DFT results

At the r2SCAN+rVV10 level, C3H12Ag2Br2N6S3 (space group #13) shows a N–H nearest-neighbor distance of 1.01 Å, a C–N nearest-neighbor distance of 1.32 Å, a C–S nearest-neighbor distance of 1.72 Å, a H–Br nearest-neighbor distance of 2.38 Å and an Ag–S nearest-neighbor distance of 2.46 Å.

At the r2SCAN+rVV10 level, C13H11N3O2S (space group #2) shows a C–H nearest-neighbor distance of 1.08 Å, a closest N–N contact distance of 1.28 Å, a C–N nearest-neighbor distance of 1.37 Å, a closest C–C contact distance of 1.38 Å and an O–S nearest-neighbor distance of 1.43 Å.

According to DFT-r2SCAN, Sr4Zn6F19 (space group I23) has a Zn–F nearest-neighbor distance of 2.01 Å and a Sr–F nearest-neighbor distance of 2.57 Å.

At the DFT-r2SCAN level, ordered V3In0.5Al0.5 (space group #200) shows a closest V–V contact distance of 2.40 Å, a V–Al nearest-neighbor distance of 2.75 Å and a V–In nearest-neighbor distance of 2.78 Å.

According to r2SCAN+rVV10, KSrAsCl6 (space group P312) has an As–Cl nearest-neighbor distance of 2.51 Å, a Sr–Cl nearest-neighbor distance of 2.87 Å and a K–Cl nearest-neighbor distance of 3.10 Å.

At the DFT-r2SCAN level, Zn4Ga9Al11 (space group Cmmm) shows a Zn–Ga nearest-neighbor distance of 2.54 Å, a closest Al–Al contact distance of 2.66 Å, a closest Ga–Ga contact distance of 2.70 Å and a Ga–Al nearest-neighbor distance of 2.75 Å.

According to r2SCAN+rVV10, C14H18BrClN2 (space group P-1) has a H–N nearest-neighbor distance of 1.04 Å, a C–H nearest-neighbor distance of 1.08 Å, a closest C–C contact distance of 1.33 Å, a C–N nearest-neighbor distance of 1.44 Å, a C–Br nearest-neighbor distance of 1.91 Å and a H–Cl nearest-neighbor distance of 1.97 Å.

According to DFT-r2SCAN, Gd(SH)3 (space group #176) has a H–S nearest-neighbor distance of 1.34 Å and a Gd–S nearest-neighbor distance of 2.91 Å.